DFT results

- alpha-germanium, Al in an interstitial position, optimal growth conditions for doping, Al at 0 eV on a chemical-potential scale where the pure element is 0: r2SCAN with HSE06 band edges (remark: an unsure finite-size correction; a lower state may be missing; not checked against measurements) formation energy in the +1 charge state with the Fermi level at the valence band maximum 2.71 eV, formation energy (E_F = E_g/2) 3.09 eV